First-principles data

AgCl6KPu in P-31c, No. 163 | r2SCAN+rVV10 | shortest Pu–Cl distance: 2.61 angstrom | shortest Ag–Cl distance: 2.73 angstrom | shortest K–Cl distance: 3.06 angstrom
Ba2PdPaO6 in P4/mmm | r2SCAN meta-GGA | shortest Pd–O distance: 2.04 angstrom | shortest Pa–O distance: 2.13 angstrom | shortest Ba–O distance: 2.77 angstrom
Na2PuSe4U in P2/m, No. 10 | r2SCAN+rVV10 | shortest U–Se distance: 2.92 angstrom | shortest Pu–Se distance: 2.94 angstrom | shortest Na–Se distance: 3.01 angstrom
O8Pu2Sr in C2/m, No. 12 | r2SCAN meta-GGA | shortest Pu–O distance: 1.76 angstrom | shortest Sr–O distance: 2.48 angstrom
In2Y3Zn in P-3m1, No. 164 | r2SCAN meta-GGA | shortest Y–In distance: 3.13 angstrom | shortest Y–Zn distance: 3.16 angstrom
InZr4 in Imma, No. 74 | r2SCAN meta-GGA | closest Zr–Zr contact distance: 2.87 angstrom | shortest Zr–In distance: 3.10 angstrom
O7Pt2Zn2 in Fd-3m, No. 227 | r2SCAN meta-GGA | shortest Pt–O distance: 1.95 angstrom | shortest Zn–O distance: 2.13 angstrom
PbCd2F6 in C2/m | r2SCAN meta-GGA | shortest Cd–F distance: 2.17 angstrom | shortest Pb–F distance: 2.47 angstrom
Bi2C4O6 in C2/m, No. 12 | r2SCAN+rVV10 | shortest C–O distance: 1.25 angstrom | shortest Bi–O distance: 2.12 angstrom
AlGa2Te3 in C2/m, No. 12 | r2SCAN+rVV10 | closest Ga–Ga contact distance: 2.42 angstrom | closest Al–Al contact distance: 2.55 angstrom | shortest Ga–Te distance: 2.65 angstrom
CsBr2F in P4/mmm | r2SCAN+rVV10 | closest Br–Br contact distance: 2.37 angstrom | shortest Br–F distance: 2.46 angstrom | shortest Cs–F distance: 2.97 angstrom
GaRh2Sr2 in C2/c, No. 15 | r2SCAN meta-GGA | shortest Rh–Ga distance: 2.53 angstrom | shortest Sr–Rh distance: 3.10 angstrom